Calculated properties

WC predicts that the (001) surface of rock-salt YBi (Fm-3m) (15.8 Å film) (remark: doubtful: it includes the strain energy of another functional's geometry) has an E$_{surf}$ of 0.59 J/m^2.
DFT-PBE gives ordered Sn$_{0.5}$Ge$_{0.5}$Te (11$\bar{2}$0) (R3m) (film thickness 4.3 Å) an ionization potential of 4.02 eV.
DFT (r2SCAN) gives WV$_{2}$NbSi$_{8}$ (Pmmm) a N(E) within ~0.4 eV of E$_{F}$ of 0.316 states/eV per atom.
r2SCAN+rVV10 predicts that Al-site Si (Si$_{\mathrm{Al}}$) in Al$_{2}$YLaO$_{6}$ (R32) (site fraction 1/8) has a substitution energy of 3.89 eV.
DFT-PBEsol gives Be-site B (B$_{\mathrm{Be}}$) in BeTeO$_{4}$ (I$\bar{4}$) (site fraction 1/5) a substitution energy of 0.91 eV.
DFT-PBEsol predicts that a neutral interstitial H atom (H$_{\mathrm{i}}$) in L10 ZnPd (P4/mmm) (32-atom supercell, Zn-rich conditions) has a defect formation enthalpy ΔH$_{f}$ of 0.69 eV.
PET-OMat-S (machine-learned potential) predicts that the (11-20) surface of Ga2AlB2P5 (R3m) (7.2 Å film) has an E$_{surf}$ of 0.57 J/m^2.
PBE+D3(BJ) predicts that YGaSe3 (P3m1) has an a of 4.003 Å and a c-axis lattice parameter of 9.410 Å.